Within LAK on r2SCAN geometries, an H atom (neighbours Zn at 1.68 Å (which has 3 O), Zn at 1.77 Å (3 O), In at 2.25 Å (4 O); nearest O at 2.73 and 2.90 Å) at an O vacancy holding one H (charge +1; as H on metal; the missing O was bonded to 1 In, 1 Ga and 2 Zn; nearest metals Zn at 2.0 Å, Zn at 2.0 Å, In at 2.2 Å, Ga at 2.5 Å and Zn at 3.4 Å) in amorphous multicomponent oxide with In, Ga and Zn cations in a mole ratio of 1:1:2 (remark: such values missed their lab check, which had only other elements; a learned potential made the glass) is found to have a nuclear quadrupole coupling constant C_Q of ²H of -0.041 MHz and a quadrupolar asymmetry of 0.57.

The reaction Mo(NtBu)2(NMe2)2 → Mo(NtBu)2(NMe2)* + NMe2* (Mo(NtBu)2(NMe2)2 = bis(tert-butylimido)bis(dimethylamido)molybdenum) at a full inhibitor layer of aniline (bound by aniline → C6H6N* + ½ H2; 2.6 per nm²) on bare Mo(110) (1.54 nm² cell) was studied in rev-vdW-DF2//r2SCAN+rVV10 (remark: not checked against measurements; from a constrained structure, not a true saddle), where its transition-state energy referenced to the reactants at infinite separation equals 2.76 eV, its E_a from the adsorbed state equals 3.52 eV and its shift of the transition-state energy by the inhibitor, inhibited less uninhibited surface, each at its best site equals 6.77 eV.

aqueous [In(C3H2O4)(H2O)4]⁺ (octahedral, singlet, ligand bound by 2 carboxyl O; ligand, in any protonation state: malonate) was studied in ωB97M-V/SMD//B3LYP-D4 with no outer waters, where its Wiberg bond index between In and the carboxyl O of the ligand equals 0.41, its lowest In–O(H2O) WBI equals 0.29 and its largest In–water Wiberg bond order equals 0.30.

Within HSE06 hybrid DFT, a vacancy of Ge in rutile GeO2 (P42/mnm) (charge -1, spin 1/2, about Cs symmetry, nucleus: O with 2 Ge at 1.76 to 1.77 Å, 2.24 Å from the atom with the most spin, mean of 2 alike) (remark: the state is in doubt) is found to have an isotropic hyperfine parameter a for ¹⁷O of -46.4 MHz, a ¹⁷O dipolar hyperfine coupling T (A∥ = a_iso + 2T) of -7.95 MHz, a ¹⁷O NQCC of -6.94 MHz, a η_EFG of 0.87, an integrated spin magnetization in the atom's Voronoi volume of 0.045 electrons and a s contribution to the site's PAW-sphere spin magnetisation of 0.006 electrons.

the gas-phase dissociative electron attachment e⁻ + tBuNH2 → NHtBu + H⁻ (parent molecule: tert-butylamine) was studied in CCSD(T)//ωB97X-D3(BJ) (remark: not checked against measurements), where its E_th (thermochemical, 0 K) equals 3.55 eV.

Within r2SCAN+rVV10, a single W adatom on W(110) with 25% of the surface-layer atoms replaced by Si (remark: the added element's arrangement is assumed) is found to have a minimum adatom–W distance at the TS of the lowest-barrier hop of 2.38 Å, a z_TS − z_top(clean) for the lowest-barrier hop of 1.84 Å, a Bader charge at the saddle point for the most favorable hop of -0.08 e and an adatom local spin magnetic moment, magnitude, by Hirshfeld analysis at the saddle of the minimum-barrier hop of 0.48 μB.

Within transition-state theory on HSE06-D3(BJ)//r2SCAN+rVV10, the reaction Si2H6(g) → SiH3* + SiH3* (dissociative adsorption; SiH3 goes to the Ge atom and SiH3 to the Si atom) at neighbouring atoms of two dimers in one row (bare Si and bare Ge) on otherwise H-covered Si(001)-2×1 (2.36 nm² cell) (remark: r2SCAN+rVV10 missed its lab check on barriers) is found to have a log₁₀ of the first-order rate constant for reaction from the adsorbed state, in s⁻¹, at 800 °C of 10.3 and a log₁₀ of the first-order rate constant for reaction from the adsorbed state, in s⁻¹, at 1000 °C of 10.5.

La_Hf–V_O complex at the 180° (110) domain wall in orthorhombic Pca2_1 Hf0.5Zr0.5O2 (with the tetragonal pattern reversed and the polar layers in register, cations ordered in planes that alternate along c, charge +1, defect at (0, 0, 0) and (0.25, -0.25, 0.25) of the non-polar parent's cell, 3-fold O site, one defect per 74 Å² of wall, wall moving with oxygen crossing the cation plane) was studied in r2SCAN+rVV10 (remark: not checked against measurements; depends on the cell's width), where its E_b of the pristine domain wall (same wall area) equals 0.245 eV.

Rh2MoO6 (No. 136) (at the r2SCAN equilibrium geometry) was studied in r2SCAN with spin–orbit coupling + Boltzmann transport with a constant mean free path (remark: not checked against measurements; it has a gap, or nearly one, in some functional, so may be no metal), where its transverse Lorentz-force magnetoresistance Δρ/ρ (mean over three axes, B × MFP = 100 T nm) equals 0.82 %, its transverse Lorentz-force magnetoresistance Δρ/ρ (mean over three axes, B × MFP = 1000 T nm) equals 46 %, its orbital LMR at B × MFP = 100 T nm (mean of three axes) equals 0.13 % and its orbital LMR at B × MFP = 1000 T nm (mean of three axes) equals 4.6 %.

A surface Hf atom (bonded to 6 O, and to F of the adsorbate; 3.3 Å below the adsorbate-free surface's top heavy atom; one of 2 alike) beside reacted F2 (split into 2 × F (on Hf)) on a-HfO2 (6.7 OH/nm²) (areal coverage of 0.84 per square nanometer) was studied in HSE06 ΔSCF on r2SCAN+rVV10 geometries (remark: its lab check passed, but had no case like this; one small patch, and a learned potential made the glass; other products may be lower; less sure for a transition metal in a compound), where its Hf 4f7/2 chemical shift referenced to the substrate's own Hf 4f7/2 line equals 0.35 eV.

Within PBE0-D3(BJ)/SMD//B3LYP-D4 with 12 explicit outer waters, the reaction [SnCl(H2O)3]⁺ + Cl⁻ ⇌ [SnCl2(H2O)2] + H2O in aqueous solution (remark: the same calculation in ωB97M-V/SMD missed its lab check; the method's mean absolute error on like measurements is 2.2 log units) is found to have a decadic logarithm of the complexation constant at 25 °C of -1.5.

Within r2SCAN meta-GGA, an O vacancy near the interface of amorphous HfO2 on amorphous InGaZnO4 (4.0 Å into the amorphous InGaZnO4 from interface 1, at a site bonded to 3 Ga) (remark: one site in one model; includes a wider rearrangement of the stack; not converged with the cell's size; a lower structure may be missing; the same calculation in HSE06 missed its lab check) is found to have an effective U for charge state +1 of -1.03 eV.

decomposition of adsorbed CNC(CH2)NC to adsorbed CH2CNC and adsorbed CN on the Co(0001) surface was studied in RPBE//rev-vdW-DF2, where its activation energy (E_a) relative to the adsorbed reactant state equals 1.76 eV.

An O atom (bonded to 1 In and 3 Ga; 2.88 Å from the defect) at interstitial H (charge +1; as a hydroxyl; nearest metals In at 2.5 Å, In at 2.7 Å, Ga at 2.7 Å, Ga at 2.9 Å and In at 3.1 Å) in am-InGaZnO4 was studied in LAK on r2SCAN geometries (remark: such values missed their lab check; a learned potential made the glass), where its nuclear quadrupole coupling constant C_Q of ¹⁷O equals -2.28 MHz.

An O atom (bonded to 2 In and 1 Zn at 2.02 to 2.11 Å) in amorphous multicomponent oxide with In, Ga and Zn cations in a mole ratio of 2:2:1 (pristine, quenched model 4) was studied in r2SCAN meta-GGA (remark: such values missed their lab check; a learned potential made the glass), where its nuclear quadrupole coupling constant C_Q of ¹⁷O equals 5.21 MHz and its quadrupolar asymmetry equals 0.67.

Within rev-vdW-DF2, 3 Rh atoms clustered on an α-cristobalite SiO2(101) surface having 4.9 single surface hydroxyls (one OH per Si) per nm² (most stable structure located, not reacted with the substrate) (remark: the same calculation in r2SCAN+rVV10 missed its lab check; may include a change of the surface itself; rests on an intact structure that is metastable against reacting with the surface) is found to have a cluster binding energy per atom vs. separated adatoms on the surface (positive = bound) of 1.39 eV and a binding energy of one atom to the rest of the adsorbed cluster, relative to an isolated adatom (positive if bound) of 2.56 eV.

A Ga atom (bonded to 5 O at 1.86 to 2.23 Å) in amorphous In-Ga-Zn oxide (In:Ga:Zn = 1:3:2) (defect-free, quenched sample 5) was studied in r2SCAN with semicore states (remark: such values missed their lab check; a learned potential made the glass), where its ⁷¹Ga quadrupolar coupling constant C_Q equals -14.9 MHz.

Within r2SCAN-D4//ωB97X-D3(BJ), the gas-phase ion-pair formation e⁻ + SiCl2Br → SiClBr⁺ + Cl⁻ + e⁻ (remark: not checked against measurements) is found to have an E_th (thermochemical, 0 K) of 8.72 eV.

N substituting for O together with added H near the amorphous SiO2/amorphous InGaZnO4 interface (structural model 2) (d_int = 1.5 Å (in a-InGaZnO4, from interface #1)) was studied in r2SCAN meta-GGA (remark: one site in one model; an unsure charge correction; the passivant doesn't stay bonded at the defect; a nearby site is lower; a lower state of another sort isn't counted; includes a wider rearrangement of the stack; its depth differs with its charge; not checked against measurements), where its energy released on binding a free H atom, with the Fermi level at the valence-band maximum of amorphous InGaZnO4 equals 5.42 eV.

an N-Si2Ga dangling bond near the polar GaN/Si3N4 interfaces (interface 1 between GaN (Ga face, (0001)) and amorphous Si3N4, 1.1 Å into the Si3N4) was studied in HSE06 hybrid DFT (remark: one site in one model; this method missed its lab check), where its vertical charge transition level above the GaN VBM (charge 0 → -1) equals 2.53 eV, its ionic relaxation energy in charge state -1 after a vertical transition from charge state 0 equals 0.98 eV, its vertical charge transition level above the GaN VBM (charge -1 → 0) equals 0.70 eV, its ionic relaxation energy in charge state 0 after a vertical transition from charge state -1 equals 0.85 eV and its ΔQ between the relaxed geometries of charge states 0 and -1 equals 1.8 amu^½ Å.

Within r2SCAN meta-GGA, an O atom (bonded to 2 Ga and 1 Zn; 2.84 Å from the defect) at interstitial H (charge -1; as a hydroxyl; nearest metals Zn at 2.5 Å, In at 2.5 Å, Zn at 2.6 Å, Zn at 2.6 Å and In at 2.7 Å) in amorphous multicomponent oxide with In, Ga and Zn cations in a mole ratio of 1:1:4 (remark: not checked against measurements; a learned potential made the glass; it may ionize in a larger cell; metals trap two of the electrons, and in HSE06 such forms are almost never as stable as charge +1; includes a lasting rearrangement of the glass; without the cell's charged background, about 0.2 eV higher per unit of positive charge; with the core hole its sign may differ) is found to have an O 1s XPS binding energy shift (initial-state approximation) referenced to the mean of all O sites in the defect-free film of -0.02 eV and an O 1s binding energy shift without final-state effects, relative to the same atom in the absence of the defect of -0.02 eV.

Within rev-vdW-DF2, CH4 adsorbed on Ni/Si-terminated NiSi(111) (remark: this method missed its lab check on binding energies) is found to have a ΔG_ads (harmonic approximation, 200 °C, 10 Pa) of 0.64 eV, a ΔG_ads (harmonic approximation, 300 °C, 10 Pa) of 0.79 eV and a ΔG_ads (harmonic approximation, 400 °C, 10 Pa) of 0.94 eV.

The ligand transfer F* + SiHCl(CH3)2 → Cl* + SiHF(CH3)2, which hands Cl to the added Hf atom (originally bonded to 6 F) on HfF4(100) with a single HfF4 unit added (1.52 nm² surface cell) was studied in transition-state theory on ωB97M-V//r2SCAN+rVV10 (remark: r2SCAN+rVV10 missed its lab check on barriers), where its log10(rate/s⁻¹) per free site, from the gas at 1 Torr and 150 °C equals -0.3, its log10(rate/s⁻¹) per free site, from the gas at 1 Torr and 250 °C equals -0.2, its log10(rate/s⁻¹) per free site, from the gas at 1 Torr and 350 °C equals -0.1, its log10 of the first-order rate constant in s⁻¹ for reaction of the adsorbed reactant at 150 °C equals 3.7, its log10 of the first-order rate constant in s⁻¹ for reaction of the adsorbed reactant at 250 °C equals 5.3 and its log10 of the first-order rate constant in s⁻¹ for reaction of the adsorbed reactant at 350 °C equals 6.5.

Within r2SCAN meta-GGA, Cl at the Σ7 (111) twist grain boundary in fcc Cu (substitutional at Cu site, 0.86 solute atoms/nm²) (remark: the solute changed the boundary's structure) is found to have a nearest-neighbor Cl-Cu distance (shortest) of 2.35 Å, a Bader-analysis charge state of the chlorine solute (negative = electrons gained) of -0.60 e and a Δδ_n (normal expansion, relative to clean GB) of 0.03 Å.